Simulation summary

crystal, symmetry, system, theory, remark, result
FeSi2, P4/mmm, +1.5% uniaxial strain along [100], PET-OMat-S (machine-learned potential), -, "energy relative to the unstrained cell 2.292 meV/atom; uniaxial stress, positive in tension 3.870 GPa"
MgO2Zn, Cm, "+2% biaxial strain in the (010) plane, other dimensions held", rigid-ion Morse (force field), -, "energy relative to the unstrained cell 7.970 meV/atom; mean in-plane stress, positive in tension 5.170 GPa"
AlBi2Ga, P3m1, -2.4% uniaxial strain along [0001], PBE, -, "energy relative to the unstrained cell 4.483 meV/atom; uniaxial stress, positive in tension -1.741 GPa"
In5N8Sc3, Cmm2, +0.75% biaxial strain in the (010) plane, PBEsol, -, "energy relative to the unstrained cell 1.115 meV/atom; mean in-plane stress, positive in tension 1.734 GPa"
beta-NbO5P, Pnma, +2% uniaxial strain along [100], PBEsol, -, "energy relative to the unstrained cell 3.101 meV/atom; uniaxial stress, positive in tension 3.566 GPa"
C3GeSi3Sn, Pmm2, "+3% uniaxial strain along [100], other dimensions held", PBE, doubtful, energy relative to the unstrained cell 10.63 meV/atom
FeNi, R-3m, +0.5% biaxial strain in the (0001) plane, PET-OMat-S (machine-learned potential), -, "energy relative to the unstrained cell 0.591 meV/atom; mean in-plane stress, positive in tension 1.668 GPa"
GeSi7, Pm, -2.4% uniaxial strain along [001], Tersoff (force field), -, "energy relative to the unstrained cell 5.158 meV/atom; uniaxial stress, positive in tension -3.346 GPa"
Pt, -, -1.5% biaxial strain in the (001) plane, GFN1-xTB (tight binding), -, "energy relative to the unstrained cell 0.246 meV/atom; mean in-plane stress, positive in tension -0.524 GPa"
N4NbTi3, I4/mmm, -0.5% biaxial strain in the (110) plane, GFN1-xTB (tight binding), -, "energy relative to the unstrained cell 0.518 meV/atom; mean in-plane stress, positive in tension -2.179 GPa"
In6SSe4Te, -, "2D sheet, +0.8% uniaxial strain in its plane, at right angles to a shortest lattice vector", PBE, -, "energy relative to the unstrained cell 0.176 meV/atom; uniaxial stress, positive in tension 0.362 N/m"
NbO10TaV2, Amm2, +2% biaxial strain in the (001) plane, SevenNet-l3i5+D3(BJ) (machine-learned potential), -, "energy relative to the unstrained cell 6.183 meV/atom; mean in-plane stress, positive in tension 3.070 GPa"
CdMgO6Zn4, Cm, +1.8% shear strain between [001] and [010], MACE-MPA-0 (machine-learned potential), -, energy relative to the unstrained cell 0.414 meV/atom; shear stress 0.565 GPa
AuBi2Cu5Sn4, Cm, "-2.25% biaxial strain in the (001) plane, other dimensions held", PBEsol, doubtful, energy relative to the unstrained cell 14.36 meV/atom
Pb6S5Se, C2/m, +3% biaxial strain in the (001) plane, PET-OMat-S (machine-learned potential), -, "energy relative to the unstrained cell 11.84 meV/atom; mean in-plane stress, positive in tension 2.261 GPa"
zinc-blende InP, F-43m, -2% biaxial strain in the (001) plane, PET-OMat-S+D3(BJ) (machine-learned potential), -, "energy relative to the unstrained cell 5.559 meV/atom; mean in-plane stress, positive in tension -1.774 GPa"
ahrensite (Fe2O4Si), -, +1.5% biaxial strain in the (001) plane, PET-OMat-S (machine-learned potential), -, "energy relative to the unstrained cell 2.128 meV/atom; mean in-plane stress, positive in tension 2.018 GPa"
Ga6LaPd, P4/mmm, -3.6% biaxial strain in the (110) plane, PBE, doubtful, energy relative to the unstrained cell 17.02 meV/atom
C5GeSi2, Cm, "+2% uniaxial strain along [100], other dimensions held", GFN1-xTB (tight binding), -, "energy relative to the unstrained cell 6.327 meV/atom; uniaxial stress, positive in tension 10.07 GPa"
Li4MoFe3P4, Amm2, -1% biaxial strain in the (100) plane, SevenNet-l3i5 (machine-learned potential), -, "energy relative to the unstrained cell 1.255 meV/atom; mean in-plane stress, positive in tension -1.450 GPa"
Mo2W5, Fmmm, +1.2% uniaxial strain along [010], EAM (force field), -, "energy relative to the unstrained cell 2.688 meV/atom; uniaxial stress, positive in tension 4.549 GPa"
Ag8KY, C2/m, -1.5% biaxial strain in the (001) plane, MACE-MPA-0 (machine-learned potential), -, "energy relative to the unstrained cell 1.619 meV/atom; mean in-plane stress, positive in tension -0.705 GPa"
GaAl2Sb3, P3m1, +1.6% biaxial strain in the (10-10) plane, PBE+SOC, -, "energy relative to the unstrained cell 4.584 meV/atom; mean in-plane stress, positive in tension 1.486 GPa"
Mg3SSe7Zn5, Pm, -3% biaxial strain in the (010) plane, PET-OMat-S (machine-learned potential), -, "energy relative to the unstrained cell 13.32 meV/atom; mean in-plane stress, positive in tension -2.926 GPa"